HSE06 ΔSCF on r²SCAN geometries run on low quartz (silicon(IV) oxide), Sb replacing Si (SbSi), charge -1, atom: O with 1 Si at 1.59 Å and 1 Sb at 1.98 Å, 2.0 Å from the defect (remark: such values missed their lab check) finished: O 1s core-level binding energy shift from the defect-free crystal = -2.36 eV
HSE06 on r²SCAN geometries run on amorphous In-Ga-Zn-O (In:Ga:Zn = 3:2:1), O atom (bonded to 1 In and 2 Ga; 3.72 Å from the defect) at interstitial H (charge +1; as a hydroxyl; nearest metals Ga at 2.4 Å, Ga at 2.7 Å, In at 2.8 Å, Ga at 3.1 Å and Ga at 3.4 Å) (remark: such values missed their lab check; a learned potential made the glass) finished: ¹⁷O quadrupole coupling constant (C_Q) = 5.66 MHz